r2SCAN meta-GGA predicts that HfZrON₂ in No. 73 has a ΔE_f of -2.43 eV per atom.
r2SCAN+rVV10 predicts that Li₃ScTi₄Co₂Ni₃Ge₅ in No. 5 has an atomic volume of 13.2 Å3/atom.
r2SCAN meta-GGA predicts that a (210) slab of AgHg₂PO₄ in No. 55 has an E_surf of 0.56 J/m^2.
r2SCAN meta-GGA predicts that AgZn₃ in No. 115 has a shear modulus of 58 GPa and a Young's modulus E of 145 GPa.
r2SCAN+rVV10 gives RbNdTe₂ in No. 166 a compression modulus of 30 GPa.
Boltzmann equation in PET-MAD, on a structure that the potential relaxed and DFT didn't predicts that Pd₂PtTe₂Se in No. 135 (temperature: 300) has an average phonon thermal conductivity at 300 K from Boltzmann transport with an ML potential of 4.92 W/mK, a lattice contribution to the thermal conductivity at 300 K, maximum over all directions (Boltzmann transport, machine-learnt potential) of 5.04 W/mK, a κ_L along the lowest-κ direction at 300 K (MLIP, BTE) of 4.68 W/mK, a lattice thermal conductivity anisotropy ratio κ_max/κ_min at 300 K (BTE, machine-learned potential) of 1.08, an average lattice thermal conductivity without isotope scattering at 300 K from the Boltzmann transport equation with a machine-learned interatomic potential of 5.01 W/mK and an average phonon linewidth as a percentage of frequency at 300 K from a BTE calculation with a machine learning potential (MLP) of 0.56 %.
HSE06 with spin-orbit coupling where it matters, averaged at 300 K, over all directions predicts that K₁₄Mg₁₃ZnH₁₆F₂₆ in No. 111 (carriers: holes) has a ⟨m_h*⟩ (HSE06) of 0.82 mₑ.
r2SCAN meta-GGA predicts that FeNiB₂ in No. 11 has a compression modulus of 248 GPa.
When TiO2 (phase not stated) is measured, the formation enthalpy is -3.266 eV/atom. HSE06+D3 gives columbite TiO₂ a ΔE_f of -3.19 eV per atom.
r2SCAN meta-GGA gives SrMgZn₂O₄ in No. 8 a shear modulus of 28.1 GPa and a Young's modulus E of 77.5 GPa.
r2SCAN+rVV10 with independent particles and HSE06's gap gives NdAsSe in Amm2 (gap: HSE06, wavelength: 589, thickness: 500) an optical absorption coefficient α at 589 nm of 21.06 per μm, a theoretical maximum solar cell efficiency for a film 500 nm thick of 11.8 % and an independent-particle electronic dielectric constant of 13.25.
PBEsol, for the best-conducting or the mean polarisation predicts that Zr₂CN in No. 227 (wavelength: 633, thickness: 10) (remark: above a zero of ε1 at 1.96 eV that is too damped to count) has a lowest plasmon resonance energy (max-conductivity or avg. polarization) of 15.90 eV.
r2SCAN meta-GGA gives tetradymite-type Bi₂TeSe₂ a shear modulus of 14 GPa and a Young's modulus E of 34 GPa.
PBEsol, with the gap widened to HSE06's predicts that β-B₂O₃ (carriers: electrons) has a high-frequency dielectric constant with the band gap corrected to the HSE06 value of 2.8 and a static dielectric constant with the band gap corrected to the HSE06 value of 6.0.
HSE06 hybrid DFT gives Cu₂MgSiSe₂S₂ in No. 5 an a-axis lattice thermal conductivity at 300 K (BTE, HSE06) of 4.24 W/mK, a κ_lat along the b axis at 300 K from the phonon Boltzmann equation in HSE06 of 4.19 W/mK, a κ_L along c at 300 K (HSE06, phonon BTE) of 4.41 W/mK, a phonon mean free path at 50% cumulative lattice thermal conductivity at 300 K (BTE, HSE06) of 124.4 nm, a HSE06-BTE average κ_lat at 300 K with no isotope scattering of 4.24 W/mK and a proportion of heat-carrying phonon scattering due to 4-phonon interactions at 300 K (Peierls-Boltzmann equation, HSE06 hybrid functional) of 12.7 %.
r2SCAN meta-GGA predicts that ScBeZn in No. 187 has a theoretical density of 4.29 g/cm3, an E_compound − E_competing phases of 95 meV/atom, an E_coh per atom of 3.33 eV per atom and an electronic density of states at the Fermi level N(E_F) of 0.48 per eV per atom.
a model fitted to full electron-phonon transport (PBEsol, on bands fitted to HSE06's, with spin-orbit coupling) gives zinc blende SnSi (carriers: both) (remark: not converged) an n-type PF_max (averaged over directions, model fitted to full electron-phonon matrix elements) of 82 μW/(cm K²).
Ziman's formula (on r2SCAN's electron-phonon coupling, with PBEsol's spin-orbit correction) predicts that Zr₂CI₂ in No. 164 (spin-orbit: if heavy) has a (1/ρ)(dρ/dT) of the phonon-limited resistivity at 300 K in r2SCAN with any SOC correction of 0.421 % per K.
r2SCAN+rVV10 gives BaAgCuAlSe₄ in No. 82 a net magnetization of 0.00 μ_B/atom.
HSEsol gives Na₂Zn₄W₄SiO₁₆F₆ in No. 12 a net magnetization of 0.00 μ_B/atom.
r2SCAN meta-GGA gives Ag₂Be₆GaAlO₁₀ in No. 6 a Λ at κ_cum/κ_L = 0.5 (r2SCAN phonon BTE, 300 K) of 39.8 nm and a four-phonon contribution to the total scattering rate of heat-carrying phonons at 300 K (BTE, r2SCAN) of 5.2 %.
r2SCAN meta-GGA gives ScZr3Ru4 in R-3m an atomic volume of 17.1 Å3/atom.
r2SCAN meta-GGA predicts that Ti₅MoGa₂H₂ in No. 123 has a net magnetization of 0.09 μ_B/atom.
r2SCAN meta-GGA gives TlGaF6 in R-3 a ΔE_f of -2.44 eV per atom.
HSE06 hybrid DFT gives Sn₂Sb₂Se₅ in No. 164 a theoretical band gap E_g of 0.52 eV.
r2SCAN+U predicts that NiGeO₃ in No. 148 has an atomic volume of 9.6 Å3/atom.
r2SCAN meta-GGA gives NaTiO₂ in No. 59 a theoretical band gap E_g of 0.00 eV.
MPB, on r2SCAN with the gap of G0W0@r2SCAN predicts that Hf₄TiSn₃O₁₆ in No. 3 (gap: G0W0) has a shortest anomalous-dispersion wavelength λ_min of a waveguide of 543 nm.
r2SCAN meta-GGA gives Co₂Ni₁₃ in No. 2 a shear modulus of 107 GPa and a Young's modulus E of 276 GPa.
r2SCAN meta-GGA predicts that RbLuF₄ in No. 11 (remark: without LO-TO splitting) has a maximum zone-center phonon frequency (no LO-TO splitting) of 460 cm-1.
HISS predicts that GaAl(BO3)2 in R-3 has a theoretical electronic band gap at the HISS level of 8.26 eV and a theoretical HISS minimum direct gap minus fundamental gap of 0.02 eV.
r2SCANh predicts that YAu₈Sc₇S₁₆ in No. 166 has an atomic volume of 23.2 Å3/atom.